Computed values

interstitial C at the coincident interface between NiSi2(111) with Si termination and TiN(111) with N termination, solute at its lowest-energy site, one per 0.88 nm², with TiN strained -2.8% and -2.8% to fit a 7:12 surface-cell match at 10.9° rotation / DFT (r2SCAN) (remark: an idealized interface, with no sites tried inside the TiN) / nearest N neighbour distance from the C solute: 1.30 Å / net Bader charge of the C solute: -0.11 e / Voronoi volume of the C solute: 10.9 Å^3